| formula | system | method | remark | result |
|---|---|---|---|---|
| clean Cu(111) surface | one impact of a neutral 50 eV Ar atom, incident at 75° from the normal, on a line that passes 1.76 Å from Cu at the top and 1.16 Å from Cu at the top, slab at 0 K, depths below the host's highest atom, negative above it | r²SCAN molecular dynamics | one trajectory, not a mean | projectile depth position (t = 145.6 fs) -4.08 Å |
| bare Si0.5Ge0.5(100), with buckled dimers (p(2×2)) | one impact of a neutral 50 eV Ar atom, incident along the normal, aimed at a point 0.1 Å from the middle of the widest gap between the top atoms, on a line that passes 0.51 Å from Ge 2.9 Å below the top and 1.52 Å from Ge 4.3 Å below the top, slab at 0 K, depths below the host's highest atom, negative above it | r²SCAN molecular dynamics | the slab is thin for this impact; one trajectory, not a mean | projectile depth position (t = 28.8 fs) 1.84 Å; projectile depth position (t = 53.6 fs) 1.93 Å; projectile depth position (t = 85.5 fs) 0.59 Å; projectile depth position (t = 115.4 fs) -1.26 Å; projectile depth position (t = 144.4 fs) -3.12 Å |
| clean Si(100)-p(2×2) (buckled dimers) + 13.5 F/nm² | one impact of a neutral 15 eV Ar atom, incident along the normal, aimed at a point 0.1 Å from the middle of the widest gap between the top atoms, on a line that passes 1.44 Å from F 0.5 Å below the top and 0.89 Å from Si 3.5 Å below the top, slab at 0 K, depths below the host's highest atom, negative above it | r²SCAN molecular dynamics | one trajectory, not a mean | projectile depth position (t = 1.3 fs) -3.01 Å; projectile depth position (t = 8.9 fs) -2.36 Å; projectile depth position (t = 16.6 fs) -1.71 Å; projectile depth position (t = 24.3 fs) -1.07 Å; projectile depth position (t = 32.6 fs) -0.43 Å; projectile depth position (t = 41.7 fs) 0.19 Å |
| amorphous Si₃N₄ bearing fluorine and NH in a rearranged geometry | one impact of a neutral 50 eV Ar atom, incident at 30° from the normal, on a line that passes 1.59 Å from H 1.0 Å below the top and 1.66 Å from N 1.8 Å below the top, slab at 0 K, at the moment of the greatest force on the projectile | r²SCAN molecular dynamics | the slab is thin for this impact; one trajectory, not a mean; a learned potential made the glass | height of the topmost host atom minus that of the projectile 1.31 Å |